[DFT-PBEsol] In2C3P6 (Cmmm) (remark: doubtful: it relaxed to a cell whose proportions differ from the given one's by over 8%): heat of formation = 0.7 eV per atom